Relaxed structures from a DFT study of Tc on Al's site in AlN (P63mc)

They can include metastable forms, forms that only their symmetry keeps from distorting, and reference structures, such as a clean host or a free molecule. Many lattices were held, and may come from another functional. Learned potentials proposed many of the starting structures, and made any amorphous part.

A supercell with the defect (79 Al, 80 N and 1 Tc atoms, charge -1, net moment 5 μB), relaxed in HSE06:
160
Lattice="-12.4285 0 0 6.2142 -5.3817 9.9579 -1.5536 13.4542 0" pbc="T T T"
Al -12.428 1.787 0.005
Al -3.11 1.798 0
Al -12.428 7.172 0.001
Al -10.884 9.871 0.002
Al -4.652 9.871 0.002
Al -9.32 12.557 0.005
Al -6.216 12.557 0.004
Al -1.553 9.845 0.055
Al -12.412 12.567 0.055
Al -3.124 12.568 0.055
N -7.763 -0.896 1.907
N -4.665 -0.897 1.906
N -9.316 1.795 1.897
N -6.214 1.789 1.893
N -3.111 1.8 1.904
N 0 1.793 1.909
N -10.878 4.48 1.888
N -7.766 4.485 1.892
N -4.66 4.481 1.887
N -1.553 4.484 1.9
N -9.322 7.176 1.893
N -6.213 7.177 1.893
N -3.107 7.169 1.897
N 0 7.169 1.899
N -10.879 9.868 1.904
N -7.768 9.87 1.89
N -4.656 9.868 1.903
N -10.846 -0.88 1.954
N -1.583 -0.879 1.954
N -1.553 9.828 1.955
Al -10.868 0.908 2.508
Al -7.767 0.899 2.493
Al -4.661 0.898 2.492
Al -1.559 0.908 2.508
Al -9.323 3.588 2.477
Al -6.209 3.584 2.476
Al -3.109 3.591 2.49
Al 0 3.589 2.49
Al -10.877 6.272 2.478
Al -7.767 6.28 2.483
Al -4.659 6.273 2.478
Al -1.553 6.278 2.492
Al -9.321 8.975 2.479
Al -6.215 8.976 2.479
Al -3.114 8.957 2.51
Al 0.008 8.958 2.511
Al -10.865 11.66 2.51
Al -7.768 11.661 2.493
Al -4.67 11.659 2.509
Al -1.553 11.659 2.454
N -9.315 -1.794 4.405
N -6.214 -1.788 4.393
N -3.113 -1.796 4.404
N -0.001 -1.797 4.381
N -7.768 0.902 4.394
N -4.659 0.896 4.391
N -1.554 0.906 4.405
N 1.552 0.905 4.403
N -9.335 3.582 4.363
N -6.199 3.58 4.361
N -3.105 3.588 4.39
N -0.003 3.59 4.39
N -7.767 6.279 4.376
N -4.65 6.268 4.363
N -1.553 6.278 4.39
N 1.543 6.268 4.364
N -9.318 8.986 4.365
N -6.218 8.986 4.365
N -3.116 8.962 4.407
N 0.01 8.963 4.408
Al -7.766 -0.893 4.986
Al -4.662 -0.897 4.986
Al -1.55 -0.899 4.97
Al 1.549 -0.899 4.971
Al -9.322 1.801 4.99
Al -6.212 1.799 4.985
Al -3.11 1.797 4.984
Al 0 1.8 4.986
Al -7.767 4.464 4.954
Al -4.664 4.485 4.974
Al -1.554 4.486 4.981
Al 1.557 4.486 4.975
Al -9.338 7.186 4.956
Al -6.197 7.186 4.956
Al -3.112 7.166 4.99
Al 0.005 7.167 4.991
Al -7.768 9.865 4.976
Al -4.668 9.863 4.993
Al -1.554 9.864 4.974
Al 1.562 9.864 4.994
N -7.767 4.261 6.788
N -6.027 7.286 6.79
N 2.921 7.287 6.791
N -6.214 -3.58 6.878
N -3.093 -3.559 6.889
N -0.001 -3.59 6.878
N 3.095 -3.556 6.89
N -7.766 -0.893 6.885
N -4.656 -0.901 6.885
N -1.548 -0.889 6.877
N 1.543 -0.897 6.877
N -6.193 1.765 6.883
N -3.106 1.792 6.884
N -0.003 1.797 6.885
N 3.088 1.765 6.887
N -4.656 4.479 6.876
N -1.554 4.478 6.883
N 1.55 4.48 6.877
N -3.083 7.166 6.886
N -0.025 7.168 6.887
Al -6.214 -1.794 7.468
Al -3.097 -1.784 7.468
Al -0.002 -1.799 7.461
Al 3.101 -1.779 7.467
Al -7.766 0.903 7.466
Al -4.654 0.888 7.472
Al -1.552 0.9 7.465
Al 1.544 0.889 7.467
Al -6.211 3.569 7.469
Al -3.11 3.588 7.468
Al 0.003 3.59 7.469
Al 3.105 3.57 7.47
Tc -7.767 6.274 7.536
Al -4.649 6.283 7.471
Al -1.553 6.274 7.475
Al 1.543 6.284 7.472
Al -6.202 8.982 7.472
Al -3.109 8.963 7.462
Al 0.003 8.966 7.462
Al 3.095 8.983 7.473
N -4.656 -4.481 9.381
N -1.553 -4.487 9.368
N 1.554 -4.485 9.369
N 4.655 -4.481 9.383
N -6.215 -1.797 9.37
N -3.103 -1.789 9.37
N -0.001 -1.795 9.365
N 3.106 -1.788 9.369
N -4.658 0.894 9.372
N -1.553 0.9 9.366
N 1.549 0.895 9.369
N 4.662 0.895 9.37
N -6.215 3.581 9.378
N -3.11 3.59 9.37
N 0.003 3.592 9.37
N 3.108 3.581 9.379
N -4.657 6.283 9.381
N -1.554 6.278 9.376
N 1.55 6.284 9.381
N 4.661 6.278 9.678
Al -3.103 -3.587 9.955
Al -0.001 -3.591 9.951
Al -4.661 -0.901 9.952
Al -1.552 -0.895 9.953
Al 1.552 -0.898 9.951
Al 4.661 -0.898 9.957
Al -3.108 1.795 9.954
Al 0.001 1.797 9.953
Al 3.106 1.79 9.956
Al -1.554 4.486 9.954
